Calculated properties

At the r2SCAN+U shifted to the HSE06 gap level, LiBaCoF₆ [P2₁/c, #14] shows an onset of direct absorption at 1 per μm of 4.42 eV, a computed onset above band gap of 0.03 eV, an onset of direct absorption at 10 per μm of 5.12 eV, a direct absorption at 589 nm of 0.00 per μm and an efficiency of an ideal solar cell 0.5 μm thick by direct absorption of 0.0 %. At the r2SCAN+U shifted to the HSE06 gap level, Bi2Ga2Cr2O9 [Pbam] shows an onset of direct absorption at 1 per μm of 3.69 eV, a computed onset above band gap of 0.59 eV, an onset of direct absorption at 10 per μm of 4.95 eV, a direct absorption at 589 nm of 0.00 per μm and an efficiency of an ideal solar cell 0.5 μm thick by direct absorption of 0.6 %. At the r2SCAN shifted to the HSE06 gap+SOC level, PbInIO₆ [P312, #149] shows an onset of direct absorption at 1 per μm of 3.20 eV, a computed onset above band gap of 0.25 eV, an onset of direct absorption at 10 per μm of 3.64 eV, a direct absorption at 589 nm of 0.00 per μm and an efficiency of an ideal solar cell 0.5 μm thick by direct absorption of 2.6 %. At the r2SCAN+rVV10 shifted to the HSE06 gap level, TlMgInCl₆ [P-31c, #163] shows an onset of direct absorption at 1 per μm of 4.43 eV, a computed onset above band gap of 0.19 eV, an onset of direct absorption at 10 per μm of 4.67 eV, a direct absorption at 589 nm of 0.00 per μm and an efficiency of an ideal solar cell 0.5 μm thick by direct absorption of 0.0 %. According to r2SCAN shifted to the HSE06 gap, Hf2ON2 [P1] has an onset of direct absorption at 1 per μm of 3.61 eV, a computed onset above band gap of 0.48 eV, an onset of direct absorption at 10 per μm of 4.16 eV, a direct absorption at 589 nm of 0.00 per μm and an efficiency of an ideal solar cell 0.5 μm thick by direct absorption of 1.3 %. According to r2SCAN shifted to the HSE06 gap, AgAsO₄ [C2/c, #15] has an onset of direct absorption at 1 per μm of 2.96 eV, a computed onset above band gap of 0.17 eV, an onset of direct absorption at 10 per μm of 3.22 eV, a direct absorption at 589 nm of 0.00 per μm and an efficiency of an ideal solar cell 0.5 μm thick by direct absorption of 5.4 %. At the r2SCAN shifted to the HSE06 gap level, Li3AtCl2 [Imm2] shows an onset of direct absorption at 1 per μm of 4.51 eV, a computed onset above band gap of 0.29 eV, an onset of direct absorption at 10 per μm of 5.55 eV, a direct absorption at 589 nm of 0.00 per μm and an efficiency of an ideal solar cell 0.5 μm thick by direct absorption of 0.0 %. According to r2SCAN+rVV10 shifted to the HSE06 gap, HgCl₂·H₂O [Cmc2₁, #36] has an onset of direct absorption at 1 per μm of 3.74 eV, a computed onset above band gap of 0.61 eV, an onset of direct absorption at 10 per μm of 4.52 eV, a direct absorption at 589 nm of 0.00 per μm and an efficiency of an ideal solar cell 0.5 μm thick by direct absorption of 0.6 %. At the r2SCAN shifted to the HSE06 gap level, SrCa(O2)2 [C2] shows an onset of direct absorption at 1 per μm of 5.65 eV, a computed onset above band gap of 0.56 eV, an onset of direct absorption at 10 per μm of 5.84 eV, a direct absorption at 589 nm of 0.00 per μm and an efficiency of an ideal solar cell 0.5 μm thick by direct absorption of 0.0 %. At the r2SCAN shifted to the HSE06 gap level, low-cristobalite AlPO₄ shows an onset of direct absorption at 1 per μm of 9.03 eV, a computed onset above band gap of 1.57 eV, an onset of direct absorption at 10 per μm of 9.56 eV, a direct absorption at 589 nm of 0.00 per μm and an efficiency of an ideal solar cell 0.5 μm thick by direct absorption of 0.0 %. At the r2SCAN+U shifted to the HSE06 gap level, GeVO₄ [I-4, #82] shows an onset of direct absorption at 1 per μm of 2.94 eV, a computed onset above band gap of 0.14 eV, an onset of direct absorption at 10 per μm of 4.00 eV, a direct absorption at 589 nm of 0.00 per μm and an efficiency of an ideal solar cell 0.5 μm thick by direct absorption of 3.9 %. At the r2SCAN+rVV10 shifted to the HSE06 gap level, NaTl₂HoI₆ [R3, #146] (remark: 4f levels left out) shows an onset of direct absorption at 1 per μm of 4.11 eV, a computed onset above band gap of 0.11 eV, an onset of direct absorption at 10 per μm of 4.23 eV, a direct absorption at 589 nm of 0.00 per μm and an efficiency of an ideal solar cell 0.5 μm thick by direct absorption of 0.0 %. At the r2SCAN+rVV10 shifted to the HSE06 gap level, CsRbSnS₃ [C2/m, #12] shows an onset of direct absorption at 1 per μm of 3.62 eV, a computed onset above band gap of 0.14 eV, an onset of direct absorption at 10 per μm of 4.03 eV, a direct absorption at 589 nm of 0.00 per μm and an efficiency of an ideal solar cell 0.5 μm thick by direct absorption of 0.8 %. At the r2SCAN shifted to the HSE06 gap level, YbO(OH) [P21/m] shows an onset of direct absorption at 1 per μm of 4.64 eV, a computed onset above band gap of 0.04 eV, an onset of direct absorption at 10 per μm of 4.83 eV, a direct absorption at 589 nm of 0.00 per μm and an efficiency of an ideal solar cell 0.5 μm thick by direct absorption of 0.0 %. According to r2SCAN+U shifted to the HSE06 gap, TlFe(PO₄)₂ [C2/m, #12] has an onset of direct absorption at 1 per μm of 3.66 eV, a computed onset above band gap of 0.35 eV, an onset of direct absorption at 10 per μm of 4.02 eV, a direct absorption at 589 nm of 0.00 per μm and an efficiency of an ideal solar cell 0.5 μm thick by direct absorption of 0.7 %. At the r2SCAN+rVV10 shifted to the HSE06 gap level, RbK₂AgBr₄ [Cmcm, #63] shows an onset of direct absorption at 1 per μm of 4.29 eV, a computed onset above band gap of 0.07 eV, an onset of direct absorption at 10 per μm of 4.88 eV, a direct absorption at 589 nm of 0.00 per μm and an efficiency of an ideal solar cell 0.5 μm thick by direct absorption of 0.0 %. According to r2SCAN+rVV10 shifted to the HSE06 gap, C₁₈H₂₆N₂O₁₄S₂ [P-1, #2] has an onset of direct absorption at 1 per μm of 4.18 eV, a computed onset above band gap of 0.07 eV, an onset of direct absorption at 10 per μm of 4.35 eV, a direct absorption at 589 nm of 0.00 per μm and an efficiency of an ideal solar cell 0.5 μm thick by direct absorption of 0.0 %. At the r2SCAN shifted to the HSE06 gap level, Rb₂TiO₃ [Cmce, #64] shows an onset of direct absorption at 1 per μm of 5.68 eV, a computed onset above band gap of 0.07 eV, an onset of direct absorption at 10 per μm of 5.81 eV, a direct absorption at 589 nm of 0.00 per μm and an efficiency of an ideal solar cell 0.5 μm thick by direct absorption of 0.0 %. At the r2SCAN+rVV10 shifted to the HSE06 gap level, C₆H₅Cl₂N [P2₁/c, #14] shows an onset of direct absorption at 1 per μm of 4.54 eV, a computed onset above band gap of 0.08 eV, an onset of direct absorption at 10 per μm of 4.55 eV, a direct absorption at 589 nm of 0.00 per μm and an efficiency of an ideal solar cell 0.5 μm thick by direct absorption of 0.0 %. According to r2SCAN+rVV10 shifted to the HSE06 gap, Cs2NaTlI4 [P2/m] has an onset of direct absorption at 1 per μm of 4.27 eV, a computed onset above band gap of 0.25 eV, an onset of direct absorption at 10 per μm of 4.79 eV, a direct absorption at 589 nm of 0.00 per μm and an efficiency of an ideal solar cell 0.5 μm thick by direct absorption of 0.0 %. At the r2SCAN+rVV10 shifted to the HSE06 gap level, CsAlP₂Se₄S₃ [C2, #5] shows an onset of direct absorption at 1 per μm of 3.13 eV, a computed onset above band gap of 0.14 eV, an onset of direct absorption at 10 per μm of 3.33 eV, a direct absorption at 589 nm of 0.00 per μm and an efficiency of an ideal solar cell 0.5 μm thick by direct absorption of 3.6 %. At the r2SCAN+rVV10 shifted to the HSE06 gap level, DyHI2 [R3m] (remark: 4f levels left out) shows an onset of direct absorption at 1 per μm of 4.01 eV, a computed onset above band gap of 0.35 eV, an onset of direct absorption at 10 per μm of 4.08 eV, a direct absorption at 589 nm of 0.00 per μm and an efficiency of an ideal solar cell 0.5 μm thick by direct absorption of 0.0 %. At the r2SCAN+rVV10 shifted to the HSE06 gap level, C₁₂H₁₄N₂NiO₈ [P-1, #2] shows an onset of direct absorption at 1 per μm of 3.75 eV, a computed onset above band gap of 0.33 eV, an onset of direct absorption at 10 per μm of 4.48 eV, a direct absorption at 589 nm of 0.00 per μm and an efficiency of an ideal solar cell 0.5 μm thick by direct absorption of 0.5 %. At the r2SCAN shifted to the HSE06 gap level, Sc6TeO12 [R-3] shows an onset of direct absorption at 1 per μm of 5.42 eV, a computed onset above band gap of 0.01 eV, an onset of direct absorption at 10 per μm of 6.28 eV, a direct absorption at 589 nm of 0.00 per μm and an efficiency of an ideal solar cell 0.5 μm thick by direct absorption of 0.0 %.